HSEsol run on HfTiSe4 [Cm] (remark: doubtful: the cells may differ in a second way, such as a distortion that only some of them made, so their differences needn't come from the stated change) finished: calculated band gap = 0.47 eV
optPBE-vdW run on Sc2In2SeS5 [Cm, monoclinic] (remark: doubtful: it includes the strain energy of another functional's geometry) finished: formation energy = -1.31 eV/atom
hybrid DFT (HSE06) run on Na2HfF6 [P-31m, trigonal] finished: calculated band gap = 9.71 eV
DFT (PBEsol) run on CsSnSb [P6_3mc, hexagonal] finished: calculated band gap = 0.33 eV